Computed values

crystal  symmetry  system  method  remark  result  experimental value
Sn2SSe3  Pm  sheet, 1 layer  PBE+D3  doubtful  ionization energy 6.42 eV  -
cubic Al  Fm-3m, No. 225  -  GGA-PBEsol  -  lattice constant a 4.015 Å; density 2.768 g/cm³; mean distance to the nearest neighbour 2.839 Å; shortest distance between two atoms 2.839 Å  a = 4.05 Å, density = 2.7 g/cm³ (cubic, 293 K)
rhombohedral InAlCTe (11-20)  R3m, No. 160  3.9 Å film  GGA-PBEsol  -  ionization energy 5.12 eV  -
monoclinic GeSi2N4  Cc, No. 9  neutral antisite silicon on the germanium sublattice, 28-atom cell, from the pure elements  r2SCAN meta-GGA  doubtful: it includes the strain energy of another functional's geometry  defect formation energy -2.71 eV  -